At the HSE06 level, a defect pair of Sc incorporated on the Hf sublattice and W incorporated on the Hf sublattice in monoclinic HfO₂ shows a binding energy Eb (positive if bound) for Sc_Hf⁰ + W_Hf²⁺ -> (Sc_Hf-W_Hf)²⁺ of 0.17 eV, a binding energy Eb (positive if bound) for Sc_Hf⁻ + W_Hf²⁺ -> (Sc_Hf-W_Hf)⁺ of 0.57 eV, a binding energy Eb (positive if bound) for Sc_Hf⁻ + W_Hf⁺ -> (Sc_Hf-W_Hf)⁰ of 0.32 eV, a binding energy Eb (positive if bound) for Sc_Hf⁻ + W_Hf⁰ -> (Sc_Hf-W_Hf)⁻ of 0.07 eV and a binding energy Eb (positive if bound) for Sc_Hf⁻ + W_Hf⁻ -> (Sc_Hf-W_Hf)²⁻ of -0.13 eV.